Simulation summary

r2SCAN predicts that a sheet of 3R-MoS2 (R3m) (2 layers) has a calculated VBM–CBM gap of 1.30 eV.